We ran PBE0-D3(BJ) on the gas-phase reaction [V(CF3)4]2 → 2 V(CF3)4 (remark: not checked against measurements; a ground state's spin is unsure) and found that its Δ_dissH(298 K) is -12.8 kJ/mol and its ΔrS(298 K, 1 bar) is 218 J/(mol K). When the gas-phase reaction [Sc(NEtMe)3]2 → 2 Sc(NEtMe)3 is calculated with ωB97M(2)//PBE0-D3(BJ) (remark: not checked against measurements), the Δ_dissH(298 K) is 256.4 kJ/mol. When the gas-phase reaction [Mo(OH)4]2 → 2 Mo(OH)4 is calculated with CCSD(T)//PBE0-D3(BJ) (remark: not checked against measurements; a ground state's spin is unsure), the Δ_dissH(298 K) is 197.8 kJ/mol. We ran PBE0-D3(BJ) on the gas-phase reaction [LiMe]2 → 2 LiMe and found that its Δ_dissH(298 K) is 191.8 kJ/mol and its ΔrS(298 K, 1 bar) is 128 J/(mol K). When the gas-phase reaction [LiEt]2 → 2 LiEt is calculated with CCSD(T)//PBE0-D3(BJ), the Δ_dissH(298 K) is 193.2 kJ/mol. We ran r2SCAN-D4//PBE0-D3(BJ) on the gas-phase reaction [B(OSiMe3)3]2 → 2 B(OSiMe3)3 (remark: not checked against measurements; the dimer is a loose pair) and found that its Δ_dissH(298 K) is 31.3 kJ/mol. When the gas-phase reaction Cu2Cl2 → 2 CuCl is calculated with ωB97M-V//PBE0-D3(BJ) in PySCF (remark: not checked against measurements), the enthalpy change of dissociation at 298 K is 212.4 kJ/mol. When the gas-phase reaction [SnF4]2 → 2 SnF4 is calculated with ωB97M-V//PBE0-D3(BJ), the Δ_dissH(298 K) is 75.1 kJ/mol, the Gibbs free energy change of the reaction at 298 K and 1 bar is 29 kJ/mol, the Gibbs free energy change of the reaction at 500 K and 1 bar is -4 kJ/mol and the Gibbs free energy change of the reaction at 700 K and 1 bar is -38 kJ/mol. We ran CCSD(T)//PBE0-D3(BJ) on the gas-phase reaction [InMe2(OMe)]2 → 2 InMe2(OMe) (remark: not checked against measurements) and found that its Δ_dissH(298 K) is 212.2 kJ/mol. When the gas-phase reaction [InCl2(SH)]2 → 2 InCl2(SH) is calculated with CCSD(T)//PBE0-D3(BJ) (remark: not checked against measurements), the Δ_dissH(298 K) is 139.9 kJ/mol. When the gas-phase reaction [WMe5]2 → 2 WMe5 is calculated with ωB97M(2)//PBE0-D3(BJ) (remark: not checked against measurements; far from the other functionals), the Δ_dissH(298 K) is 77.2 kJ/mol. When the gas-phase reaction [BMe2(NH2)]2 → 2 BMe2(NH2) is calculated with ωB97M-V//PBE0-D3(BJ) (remark: not checked against measurements), the Δ_dissH(298 K) is 43.6 kJ/mol, the Gibbs free energy change of the reaction at 298 K and 1 bar is -21 kJ/mol, the Gibbs free energy change of the reaction at 500 K and 1 bar is -64 kJ/mol and the Gibbs free energy change of the reaction at 700 K and 1 bar is -106 kJ/mol. When the gas-phase reaction [Zn(OiPr)2]2 → 2 Zn(OiPr)2 is calculated with ωB97M(2)//PBE0-D3(BJ) (remark: not checked against measurements), the Δ_dissH(298 K) is 178.6 kJ/mol. We ran r2SCAN-D4//PBE0-D3(BJ) on the gas-phase reaction [BCl2(OtBu)]2 → 2 BCl2(OtBu) (remark: not checked against measurements) and found that its Δ_dissH(298 K) is 36.4 kJ/mol. When the gas-phase reaction [Be(OH)2]2 → 2 Be(OH)2 is calculated with r2SCAN-D4//PBE0-D3(BJ) (remark: not checked against measurements), the Δ_dissH(298 K) is 219.7 kJ/mol. We ran CCSD(T)//PBE0-D3(BJ) on the gas-phase reaction [InCl2(OEt)]2 → 2 InCl2(OEt) (remark: not checked against measurements) and found that its Δ_dissH(298 K) is 248.7 kJ/mol.